Simulation summary

PET-MAD-S 1.6 (machine-learned potential) predicts that rhombohedral MgSnPAs [R3m] has a lowest optical phonon at the zone centre (negative if imaginary) of 51.06 cm⁻¹.

GGA-PBEsol gives tetragonal stannic oxide (SnO2) [P4_2/nmc] a lowest optical phonon at the zone centre (negative if imaginary) of -30.48 cm⁻¹.

GGA-PBE predicts that hexagonal LiIr6P4 [P-6m2] has a lowest optical phonon at the zone centre (negative if imaginary) of -55.89 cm⁻¹.

r²SCAN+rVV10 predicts that 3R-molybdenum diselenide (+1.5% biaxial strain in the (0001) plane) has a lowest optical phonon at the zone centre (negative if imaginary) of 167.3 cm⁻¹.